First-principles data

We ran r²SCAN molecular dynamics on the recoil ejection of Cl from the surface of initially bare NiAl(110), then modified (added Cl: 8.7 per nm²) (kick along the outward normal to the Cl atom, which has 1 Cl-Ni and 2 Cl-Al bonds to the surface and is outermost, 0.92 nm² cell at 0 K, one trajectory after a recoil of 3.829 eV) (remark: the fragment may still share charge with the slab where its flight was stopped) and found that its normal component of the Cl kinetic energy after 13.2 fs is 3.18 eV, its normal component of the Cl kinetic energy after 24.57 fs is 2.46 eV, its normal component of the Cl kinetic energy after 40.43 fs is 1.74 eV, its normal component of the Cl kinetic energy after 55.98 fs is 1.27 eV, its normal component of the Cl kinetic energy after 78.04 fs is 0.90 eV and its normal component of the Cl kinetic energy after 101.41 fs is 0.72 eV.